First-principles data

amorphous InGaZnO4 of low density (5.53 g/cm³), O atom (bonded to 4 In; 3.16 Å from the defect) at interstitial H (charge -1; as H on metal; nearest metals In at 1.8 Å, In at 2.3 Å, Ga at 3.2 Å, Zn at 3.5 Å and Ga at 3.5 Å) by HSE06 on r2SCAN geometries (remark: such values missed their lab check; a learned potential made the glass; usually not the lowest form at this charge) → C_Q (e²qQ/h) of ¹⁷O 2.87 MHz
a-In–Ga–Zn–O with cation ratio In:Ga:Zn = 3:1:1, O atom (bonded to 2 Ga; 3.18 Å from the defect) at interstitial H (charge -1; as H on metal; nearest metals In at 1.8 Å, In at 2.2 Å, Ga at 2.9 Å, In at 3.0 Å and Zn at 3.7 Å) by DFT-r2SCAN (remark: such values missed their lab check; a learned potential made the glass; usually not the lowest form at this charge; includes a lasting rearrangement of the glass) → C_Q (e²qQ/h) of ¹⁷O -6.15 MHz, quadrupolar asymmetry parameter ηQ 0.35